First-principles data

Compound  Space group  Functional  net magnetic moment μ [μB/atom]  measured
hexagonal close-packed Ni  -  WC  0.63  Ni (fcc, Fm-3m): saturation moment per atom 0.604 μB (0 K)
NiAu2F8  C2/m  BEEF-vdW  0.18  -
ScCo2Hf  Fm-3m  HSE03  0.29  -
LuCo4Au  F-43m  GGA-PBEsol  0.92  -